crystal, case, theory, result
intermediate minimum on the potential energy surface for the gas-phase ligand exchange TaCl5 + In(CH3)3 → Ta(CH3)Cl4 + In(CH3)2Cl, "singlet spin state, has both the bonds the reaction breaks and those it forms, lies off the path", ωB97X-D3(BJ), d(Ta–Cl) for the bond broken by the reaction 2.54 Å; Mayer bond order of the Ta–Cl bond broken in the reaction 0.62; d(In–C) for the bond broken by the reaction 2.45 Å; Mayer bond order of the In–C bond broken in the reaction 0.30; Ta–C distance (bond formed in the reaction) 2.30 Å; Mayer bond order of the new Ta–C bond made by the reaction 0.79
the gas-phase ligand exchange TaH(CH3)3Cl + BH3 → TaH2(CH3)3 + BH2Cl, -, ωB97X-D3(BJ), distance between the Ta and Cl atoms of the reacting bond in the first reactant 2.30 Å; BO_Mayer(Ta–Cl) of the reacting bond in reactant 1 1.09; Hirshfeld charge q_Ta in reactant 1 0.65 e; length of the reacting B–H bond in the second reactant 1.20 Å; MBO(B–H) for the reacting bond in the second reactant 0.98; Hirshfeld atomic charge q(B) in the second reactant 0.18 e